Calculated properties

PET-MAD-S 1.6 (machine-learned potential) predicts that HgZnCd<sub>3</sub>SeTe<sub>4</sub> (#6) has a v<sub>t</sub> (polycrystal) of 1.572 km s⁻¹ and a Debye temperature (elastic) of 164.6 K.
rVV10 predicts that a two-dimensional crystal of hafnium pentatelluride (#8) (3-layer slab) (remark: doubtful) has an ionisation energy of 4.74 eV.
HSE06 gives a neutral missing oxygen atom (v<sub>O</sub>) in IrFr<sub>4</sub>O<sub>4</sub> (#12) (periodic cell with 36 atoms) (remark: not the ground state; doubtful) a computed largest energy gap near the Fermi level of 1.024 eV.
LDA gives CoYSb<sub>2</sub> (#129) an electronic density of states near the Fermi level (within about 0.4 eV) of 0.642 states/eV per atom, a spin polarisation of the electronic states near the Fermi level of -6.96 % and a largest local magnetic moment (spin contribution) of 0.693 μB.
HSEsol gives NiPd<sub>2</sub>Te<sub>6</sub> (#162) an electronic density of states near the Fermi level (within about 0.4 eV) of 0.373 states/eV per atom.
HSE12 gives Fe<sub>3</sub>MnB<sub>4</sub> (#25) an electronic density of states near the Fermi level (within about 0.4 eV) of 0.193 states/eV per atom, a spin polarisation of the electronic states near the Fermi level of -30.80 % and a largest local magnetic moment (spin contribution) of 2.972 μB.
TASK gives the (001) surface of K2CdSnS4 (I-42m) (6.7 Å film) a CBM depth below vacuum of 4.64 eV.
LDA predicts that a (010)-oriented surface of scandium(III) selenide (#11) (film thickness 9.5 Å) has an ionisation energy of 5.92 eV.
r2SCAN+rVV10 gives Mn<sub>5</sub>VTa<sub>4</sub> (#123) a mean atomic volume of 13.5 Å³/atom.
r2SCAN gives a cadmium dopant on an aluminum site (Cd<sub>Al</sub>) (12-fold site) in Al<sub>3</sub>CoMn<sub>2</sub> (#123) (1/12 substitution) (remark: doubtful) an electronic density of states near the Fermi level (within about 0.4 eV) of 0.452 states/eV per atom, a spin polarisation of the electronic states near the Fermi level of -31.16 %, a cell spin magnetic moment of 21.71 μB and a largest local magnetic moment (spin contribution) of 3.135 μB.
MS2 gives RaI<sub>2</sub>Br<sub>2</sub> (#1) (remark: doubtful: it includes the strain energy of another functional's geometry) an enthalpy of formation of -1.38 eV per atom.
r2SCAN predicts that Ga<sub>4</sub>Ti<sub>2</sub>Dy (#139) has a net spin moment of 0.96 μB per atom.
PBEsol gives a (100)-oriented surface of Rh<sub>2</sub>NpGe<sub>2</sub> (#139) (film thickness 6.1 Å) an electronic density of states near the Fermi level (within about 0.2 eV) of 1.904 states/eV per atom, a spin polarisation of the electronic states near the Fermi level of 72.52 % and a largest local magnetic moment (spin contribution) of 3.887 μB.
PBEsol predicts that a (001)-oriented surface of RuSeTe (#198) (film thickness 6.2 Å) has a γ<sub>surf</sub> of 1.05 J m-2.
SOGGA predicts that a neutral missing gallium atom (v<sub>Ga</sub>) (site 3 of 4) in Ga<sub>4</sub>InN<sub>5</sub> (#8) (periodic cell with 30 atoms) has a cell spin magnetic moment of 3.001 μB and a largest local magnetic moment (spin contribution) of 0.458 μB.
r2SCAN+D3(BJ) predicts that SrMgAgSn2 (I-4m2) has an enthalpy of formation of -0.48 eV per atom.